DFT results

Within PBEsol, rhombohedral Be4HgSSe4 (R3m) is found to have a ΔEf of -0.64 eV atom⁻¹.
Within HSE06, tetragonal Ru5Mo2Ti3 (P4/mmm) (remark: doubtful: it includes the strain energy of another functional's geometry) is found to have a ΔEf of -0.48 eV atom⁻¹.
Within PBEsol, tetragonal FeRhSr2Si2 (P-4m2) is found to have a ΔEf of -0.58 eV atom⁻¹.
cubic Mo15Nb (Pm-3m) was studied in HSE06, where its ΔEf equals -0.03 eV atom⁻¹.
tetragonal InPd2Zr (P4/mmm) was studied in RPA@r2SCAN, where its ΔEf equals -0.67 eV atom⁻¹.
Within HSE06, trigonal Cu2HgBaP2 (P-3m1) (remark: doubtful: it includes the strain energy of another functional's geometry) is found to have a ΔEf of -0.33 eV atom⁻¹.
tetragonal Ge2SnS2Te (I4/mmm) was studied in PET-MAD-S 1.6 (machine-learned potential), where its ΔEf equals -0.08 eV atom⁻¹.
Within SOGGA11, Co4Pt5 (I4/mmm) (remark: doubtful: it includes the strain energy of another functional's geometry) is found to have a ΔEf of -0.13 eV atom⁻¹.
Within PET-OMAD-S (machine-learned potential), trigonal Zn2BaP2 (P-3m1) is found to have a ΔEf of -0.66 eV atom⁻¹.
Within r²SCAN, monoclinic AuCoBa4 (C2/m) is found to have a ΔEf of -0.01 eV atom⁻¹.
Within PET-OMat-S (machine-learned potential), orthorhombic Ga5Co2Sr (Immm) is found to have a ΔEf of -0.33 eV atom⁻¹.
Within MACE-MPA-0 (machine-learned potential), hexagonal PdMgO3 (P63/mmc) is found to have a ΔEf of -1.14 eV atom⁻¹.
ZrAuGa (P63/mmc) was studied in OFR2, where its ΔEf equals -0.61 eV atom⁻¹.
tetragonal Sn4Co8CaSr (I422) was studied in TPSS (remark: doubtful: it includes the strain energy of another functional's geometry), where its ΔEf equals -0.07 eV atom⁻¹.
Within vdW-DF3-opt2, trigonal BiSbSe2Te (P3m1) is found to have a ΔEf of -0.29 eV atom⁻¹.
rhombohedral ordered PbSi0.25Ge0.75 (R3m) was studied in SevenNet-l3i5 (machine-learned potential) (remark: doubtful: it relaxed to a cell whose proportions differ from the given one's by over 8%), where its ΔEf equals 0.22 eV atom⁻¹.
Within PBEsol, Sc3NiGa3Ge2 (P-62m) is found to have a ΔEf of -0.75 eV atom⁻¹.
Within HSE06, trigonal AlY3Mg2 (P-3m1) is found to have a ΔEf of -0.29 eV atom⁻¹.
Within BEEF-vdW, hexagonal Al3PtCoPdHf3 (P-6) is found to have a ΔEf of -0.75 eV atom⁻¹.
hexagonal CuTiSc (P-62m) was studied in r²SCAN, where its ΔEf equals -0.09 eV atom⁻¹.
Within LDA, K2PdS2 (Cmc21) (remark: doubtful: it includes the strain energy of another functional's geometry) is found to have a ΔEf of -1.03 eV atom⁻¹.
cubic SnAuNi (F-43m) was studied in SevenNet-0 (machine-learned potential), where its ΔEf equals 0.10 eV atom⁻¹.
BeCu2TiSe4 (I-42m) was studied in r²SCAN, where its ΔEf equals -0.72 eV atom⁻¹.
Within PBEsol, Be2AlGaSi2As6 (P1) is found to have a ΔEf of -0.24 eV atom⁻¹.